DFT results

## 2H-MoS2 (P63/mmc) with a substitutional Sb_S density of 3.7×10²⁰ cm⁻³ (1% of the S sublattice), neutral impurities arranged periodically in the bulk layered host, at the pure host's r2SCAN+rVV10 lattice constants
r2SCAN+rVV10 results
remark: not checked against measurements
average relative lattice constant change expected on relaxing the supercell: 0.066 %
Δc/c upon cell relaxation: -0.129 %
in-plane lattice strain (⊥ c) on relaxing the cell: 0.164 %
(Δa/a)/N_dopant: 1.79 Å3
computed band gap change due to dopant-induced lattice strain alone: -0.010 eV

## anatase TiO2 (I41/amd) doped with Sb on 1.56% of the Ti sites (4.6×10²⁰ cm⁻³), neutral dopants arranged periodically, cell fixed to the undoped r2SCAN cell
r2SCAN results
remark: not checked against measurements
average relative lattice constant change expected on relaxing the supercell: 0.080 %
Δc/c upon cell relaxation: -0.032 %
in-plane lattice strain (⊥ c) on relaxing the cell: 0.137 %
(Δa/a)/N_dopant: 1.76 Å3
computed band gap change due to dopant-induced lattice strain alone: -0.010 eV

## 2H-MoS2 (P63/mmc) with a substitutional Si_S density of 7.7×10²⁰ cm⁻³ (2.08% of the S sublattice), neutral impurities arranged periodically in the bulk layered host, at the pure host's r2SCAN+rVV10 lattice constants
r2SCAN+rVV10 results
remark: not checked against measurements
average relative lattice constant change expected on relaxing the supercell: -0.156 %
Δc/c upon cell relaxation: -1.013 %
in-plane lattice strain (⊥ c) on relaxing the cell: 0.273 %
(Δa/a)/N_dopant: -2.03 Å3
computed band gap change due to dopant-induced lattice strain alone: -0.059 eV

## beryllium-doped GaP (F-43m) with a dopant concentration of 3.9×10²⁰ atoms/cm³ (1.56% of the gallium replaced), neutral dopants arranged periodically, cell fixed to the undoped r2SCAN cell
r2SCAN results
remark: not checked against measurements
average relative lattice constant change expected on relaxing the supercell: -0.146 %
(Δa/a)/N_dopant: -3.78 Å3
computed band gap change due to dopant-induced lattice strain alone: -0.007 eV